Calculated properties

With DFT-HSE06, we obtain for HfZrN2(001) surface in #59 (16.3 Å thick film) a calculated band gap E_g of 0.00 eV.